Calculated properties

## Ba2Bi2O7 [C2/m, monoclinic], -2.4% (010) biaxial strain
r2SCAN+rVV10 results
calculated E_gap: 1.49 eV

## LiNbPt2 [P4/mmm], +2% biaxial strain in the (001) plane
GGA-PBEsol results
volume: 14.4 Å³/atom

## VSn2PtSe8 [P3m1]
rVV10 results
total magnetic moment per atom: 0.10 μB/atom

## Al4Ir3RhCo2 [Amm2, orthorhombic]
r²SCAN results
remark: doubtful: it includes the strain energy of another functional's geometry
ΔEf: -0.55 eV/atom

## CaCuSbTe3 [P21/m, monoclinic]
HSE results
ΔEf: -0.65 eV/atom

## Zr4CoSe8 [C2/m, monoclinic]
HISS results
max. atomic spin moment ms: 1.977 Bohr magnetons

## Ti2NiAs [P21/m, monoclinic]
MACE-MPA-0 (machine-learned potential) results
remark: without LO-TO splitting
maximum zone-center phonon frequency (no LO-TO splitting): 228 1/cm

## CaAl2Bi2 [P63/mmc, hexagonal]
GGA-PBEsol results
bulk modulus: 42 GPa